DFT results

PBEsol ΔSCF on r²SCAN+rVV10 geometries gives a W atom (in C5O5W; bonded to 5 C, and to 3 W of the surface) of the adsorbed product of the step W(CO)6 → W(CO)5* + CO* on W(110) (clean surface) (adsorbate coverage of 0.88 per nm²) (remark: its lab check passed, but had no case like this; the product may have lower forms; less sure for a transition metal in a compound) a core-level W 4f7/2 binding energy (from the Fermi level, calibrated to one measured line) of 31.03 eV and a core-level W 4f7/2 binding-energy shift (relative to the substrate's own line) of -0.36 eV.

PBEsol + Landauer transport predicts that Al at the symmetric (10-12)[1-210] tilt GB in Ru (hcp) (Ru-site substitution, solute areal density 5.84 nm⁻²) (remark: the same calculation in r2SCAN missed its lab check on pure metals' clean boundaries; may not be converged) has a specific resistance added to the clean boundary's of 0.169 fΩ m², a specific resistance of 0.714 fΩ m², a mean electron reflection probability of 55.3 % and a Landauer conductance per area of 0.7749 ×10¹⁵ S/m².